Simulation summary

* Ni (Fm-3m), He interstitial, FM state, most stable position, He 4-fold coordinated to Ni: RPBE vibrational energy ħω of He in the fixed host (lowest of three modes) 49 meV, vibrational energy ħω of He in the fixed host (middle of three modes) 49 meV, vibrational energy ħω of He in the fixed host (highest of three modes) 49 meV
* Ir (Fm-3m), interstitial He, another low site, He next to 3 Ir, 1.62 Å from the nearest ideal Ir site: r²SCAN vibrational energy ħω of He in the fixed host (lowest of three modes) 63 meV, vibrational energy ħω of He in the fixed host (middle of three modes) 63 meV, vibrational energy ħω of He in the fixed host (highest of three modes) 66 meV
* NiSi (Pnma), interstitial He diffusion, migration through the Si site with He kicking out its occupant, at the energy maximum of the 3D diffusion pathway, He adjacent to 2 Ni and 1 Si, off-lattice host Si: r²SCAN vibrational energy ħω of He in the fixed host (lower of two modes across the path) 59 meV, vibrational energy ħω of He in the fixed host (higher of two modes across the path) 89 meV
* Rh (Fm-3m), vacancy-trapped helium, nearest neighbors of He: 12 Rh: r²SCAN vibrational energy ħω of He in the fixed host (lowest of three modes) 53 meV, vibrational energy ħω of He in the fixed host (middle of three modes) 53 meV, vibrational energy ħω of He in the fixed host (highest of three modes) 53 meV